{"compound": "cooperite (PtS)", "system": "at 2.5 GPa", "method": "PET-OMAD-S (machine-learned potential)", "K0 [GPa]": 147}
{"compound": "ordered Rb0.75K0.25I", "space_group": "Pm-3m, no. 221", "method": "DFT-PBEsol", "K0 [GPa]": 11}
{"compound": "magnesium zinc oxide MgZn2O3", "space_group": "I-4m2, no. 119", "system": "+1.5% uniaxial strain along [001]", "method": "DFT-PBEsol", "K0 [GPa]": 136}
{"compound": "Ti2NbCN2", "space_group": "I4mm", "method": "DFT-PBEsol", "K0 [GPa]": 297}
{"compound": "ordered KMgSb0.25P0.75", "space_group": "I4mm, no. 107", "method": "PET-OMAD-S (machine-learned potential)", "K0 [GPa]": 27}
{"compound": "NaSbTe2", "space_group": "R-3m", "method": "DFT-PBEsol", "K0 [GPa]": 31}
{"compound": "NiCuAl3 intermetallic", "space_group": "P3m1, no. 156", "method": "SevenNet-0 (machine-learned potential)", "K0 [GPa]": 127}
{"compound": "hafnium niobium nitride HfNbN", "space_group": "P3m1, no. 156", "method": "DFT-r2SCAN", "K0 [GPa]": 225}